HISS run on carbon diselenide (CSe2) [Cmce] finished: calculated E_g = 3.44 eV
rev-vdW-DF2 run on Ti3NbRu intermetallic [R3m] finished: formation enthalpy = -0.30 eV per atom
PBEsol run on InGa2NAs2 [Imm2] finished: DOS within ~0.2 eV of E_F = 0.092 states/eV per atom
PET-OMAD-S (machine-learned potential) run on Ba2LaNbO6 (barium lanthanum niobium oxide) [I4/m], uniaxially strained by +0.8% along [100] (remark: without LO-TO splitting) finished: top zone-centre optical mode = 734 cm^-1
HSE06 run on HfZnGa2 [P4/mmm] finished: elastic Debye temperature θ_D = 348.1 K
optB88-vdW run on CaLaNi2Si4 (calcium lanthanum nickel silicide) [Amm2] finished: mean atomic volume = 17.8 Å³/atom
AM05 run on CsBiN (cesium bismuth nitride) [C2/m], ε_biax = +2% in the (010) plane, all other strains zero finished: DOS within ~0.2 eV of E_F = 0.634 states/eV per atom
r2SCAN run on ordered Ga0.5Al0.5N [Pmmn], shear strain of +3% between the [010] and [001] directions finished: E(ε) − E(0) = 6.899 meV atom⁻¹, shearing stress = 8.331 GPa
PET-OMAD-S (machine-learned potential) run on ScPt2Sn [I4/mmm] finished: C44 = 64.80 GPa, ν (Hill average) = 0.430, speed of sound (longitudinal, polycrystalline) = 3.658 km/s, transverse sound velocity v_t of the polycrystalline aggregate = 1.284 km/s, elastic Debye temperature θ_D = 167.8 K
r2SCAN+SOC run on V2MoIr intermetallic [Fm-3m] (remark: doubtful) finished: average Fermi velocity = 2.862 10⁵ m/s
PBEsol run on BaAg2VS4 (barium silver vanadium sulfide) [I222] finished: formation enthalpy = -0.89 eV per atom
HSE06 run on BaCa2P2 [P-3m1] finished: formation enthalpy = -1.25 eV per atom